Calculations on Zr<sub>3</sub>TaGe<sub>2</sub> in #164 with SG4 yield an energy of formation of -0.57 eV/atom. Calculations on MgLa<sub>2</sub>CoO<sub>6</sub> in #148 (+1.6% [0001] uniaxial strain, lateral dimensions fixed) with PBEsol yield a density of states within about 0.2 eV of the Fermi level of 0.560 states/eV per atom, a spin polarisation near the Fermi level of -99.93 %, a largest spin moment on one atom of 0.737 μB, an energy relative to the unstrained cell of 2.538 meV/atom and a uniaxial stress, positive in tension of 4.505 GPa. Calculations on Mg3Dy in Fm-3m with rMS-RPBEl (remark: not the ground state) yield an energy of formation of -0.01 eV/atom. With r2SCAN, we obtain for Sn<sub>4</sub>Ga<sub>2</sub>S in #12 a density of states within about 0.2 eV of the Fermi level of 0.431 states/eV per atom. Calculations on Ca<sub>2</sub>IrPtO<sub>6</sub> in #164 with LDA (remark: doubtful: it includes the strain energy of another functional's geometry) yield an energy of formation of -1.77 eV/atom. With PBEsol, we obtain for Li3TaNb2Co3Al3 in Imm2 (Imm2 order with 33% unlike pairs) (remark: doubtful) a largest spin moment on one atom of 0.032 μB. Calculations on Ag<sub>4</sub>Sn<sub>2</sub>BiSb in #22 with PBEsol (remark: doubtful: the cell's symmetry or starting geometry may have kept it from a lower structure) yield a lattice constant c of 11.40 Å. Calculations on CoNi<sub>4</sub> in #166 (+2.4% [0001] uniaxial strain, lateral dimensions fixed) with r²SCAN-L yield a net moment of 0.87 μB/atom.